Calculated properties

## TiAuSi in No. 62
r²SCAN results
mean Ti Bader volume: 10.9 Å³
mean Au Bader volume: 21.5 Å³
mean Si Bader volume: 14.8 Å³

## Nb2Te9 in No. 2
r2SCAN+rVV10 results
elastic stiffness C11: 43.2 GPa
elastic stiffness C12: 10.8 GPa
elastic stiffness C13: 12.6 GPa
elastic stiffness C22: 30.5 GPa
elastic stiffness C23: 17.7 GPa
elastic stiffness C33: 37.5 GPa

## CoNi in No. 8
r²SCAN results
D(E_F): 0.83 per eV per atom

## Bi3CmS6 in P21/m
r2SCAN+rVV10 shifted to the HSE06 gap results
refractive index n (λ → ∞): 3.14
ε_inf: 9.87
refractive index at 589 nm: 3.64
static electronic birefringence: 0.052
birefringence at 589 nm: 0.105
direct absorption onset at α = 1 μm⁻¹: 2.15 eV